Computed values

| formula | symmetry | functional | remark | ΔE<sub>mix</sub> vs. P63mc ZnO and P63mc ZnS [meV per atom] |
|---|---|---|---|---|
| Zn<sub>4</sub>SO<sub>3</sub> | P3m1, no. 156 | GGA-PBE | doubtful: it includes the strain energy of another functional's geometry | 96.88 |